Calculations on GeCSi10 (space group Cm) with MACE-MPA-0 (machine-learned potential) yield a cell volume per atom of 18.8 Å3/atom.

With r²SCAN, we obtain for a (001) slab of nickel monosilicide (thickness of about 8 Å, with substitution of the outermost Si by Ge) a vacuum work function of 4.67 eV.

Calculations on the Sr2H3I(11-20) surface (space group P-3m1) (4.2 Å thick film) with GGA-PBE yield a valence band maximum below the vacuum level of 4.59 eV.

With MS2, we obtain for a substitutional Sn impurity at the In site (Sn_{In}) in Au3In (space group Pmmn) (Sn doping level: 25%) an electronic density of states near the Fermi level (within about 0.4 eV) of 0.321 states/eV per atom.

Calculations on a neutral K-site vacancy (V_{K}) in potassium hexachlorotungstate(IV) (space group Fm-3m) (36-atom simulation cell, with respect to the elemental phases) with MACE-MPA-0 (machine-learned potential) yield a formation energy of 2.85 eV.

Calculations on the (010) surface of CsNC (space group Amm2) (11.5 Å film) with LDA yield a calculated min. direct gap of 4.638 eV.

Calculations on the (110) surface of zinc-blende SnC (space group F-43m) (8.9 Å film, hydrogen-capped) with GGA-PBEsol yield a calculated band-gap energy of 1.73 eV.

Calculations on a substitutional P impurity at the Se site (P_{Se}) (site 1 of 3) in SnPtSSe3 (space group P3m1) (1 in every 12 substituted) with LDA (remark: doubtful: it includes the strain energy of another functional's geometry) yield a substitutional energy of 0.30 eV.

With r²SCAN, we obtain for Sr2PdO3 (space group Immm) a calculated max. energy gap near EF of 0.533 eV and a calculated energy of the lowest unoccupied state relative to the highest occupied state of 0.533 eV.

Calculations on a neutral Te-site vacancy (V_{Te}) (next to 3 Ge and 3 Sb) in a sheet of GST124 (calculated in a cell of 28 atoms) with GGA-PBE yield a calculated max. energy gap near EF of 0.281 eV and a calculated energy of the lowest unoccupied state relative to the highest occupied state of 0.281 eV.

With r²SCAN, we obtain for a neutral Cu vacancy in KCu4S3 (space group P4/mmm) (32-atom cell) (remark: doubtful) an electronic density of states near the Fermi level (within about 0.4 eV) of 0.475 states/eV per atom.

With GGA-PBE, we obtain for the (11-20) surface of CdMnTe2 (space group P-3m1) (6.4 Å film) a surface energy per unit area of 0.29 J/m2.

Calculations on a neutral Al-on-Ga antisite (Al_{Ga}) (next to 3 As and 1 P) in Al3Ga2P3As2 (space group Cm) (calculated in a cell of 30 atoms) with PW91 yield a calculated energy of the lowest unoccupied state relative to the highest occupied state of 1.324 eV.

With PBE+D3(BJ), we obtain for zinc tin nitride (space group Pca2_1) a calculated band-gap energy of 0.00 eV.

With MACE-MPA-0 (machine-learned potential), we obtain for a substitutional Ga impurity at the Si site (Ga_{Si}) (site 4 of 8) in GeSi2 (space group P1) (1 in every 16 substituted) a substitutional energy of 0.23 eV.

With SevenNet-l3i5 (machine-learned potential), we obtain for the CaGaGeH(11-20) surface (space group P3m1) (8.3 Å thick film) a surface energy per unit area of 0.66 J/m2.